{"compound": "HfZr2NbTi4Si8", "space_group": "Pmm2", "method": "DFT (PBE)", "mean Hf–neighbor distance (12 nearest neighbors) [Å]": 2.914}
{"compound": "orthorhombic Hf₃TiSi₂Ge₂", "space_group": "Fmmm, No. 69", "method": "DFT (PBE)", "mean Hf–neighbor distance (12 nearest neighbors) [Å]": 2.959}
{"compound": "HfTiSiGe", "space_group": "Pmmm", "method": "DFT (PBE)", "mean Hf–neighbor distance (12 nearest neighbors) [Å]": 2.903}